Mg₄SSeTe₂ (No. 1); PET-OMAD-S (machine-learned potential); B$_0$: 40 GPa